formula  case  theory  remark  ground-state QTAIM charge of Ta [e]  Ta Bader charge (core-hole state, incl. hole charge) [e]
bare Ta(110)  surface Ta atom (bonded to 10 Ta, and to Cl and Si of the adsorbate; 0.1 Å above the adsorbate-free surface's top heavy atom; Ta-Ta 2.81 to 3.39 Å, Ta-adsorbate Cl 2.60 Å, Ta-adsorbate Si 2.82 Å) beside reacted SiHCl3 (split into ClSi (on Ta), H (on Ta) and 2 × Cl (on Ta)), coverage 0.81 per nm²  r²SCAN on r²SCAN+rVV10 geometries  other products may be lower  0.36  -0.36